Formula	System	Functional	Remark	Initial-state gallium 1s core-electron binding energy minus its mean value in the film without defects [eV]	Ga 1s BE shift (initial state only, same atom, defective minus pristine) [eV]
amorphous In-Ga oxide (In:Ga = 1:2)	Ga atom (bonded to 4 O; to 5 O without the defect; 2.11 Å from the defect) at an O vacancy (charge +2; the missing O was bonded to 3 Ga; nearest metals Ga at 1.8 Å, Ga at 2.1 Å, Ga at 2.8 Å, In at 3.1 Å and Ga at 3.5 Å)	r2SCAN meta-GGA	not checked against measurements; a learned potential made the glass; without the cell's charged background, about 0.2 eV higher per unit of positive charge; with the core hole its sign may differ	0.00	0.14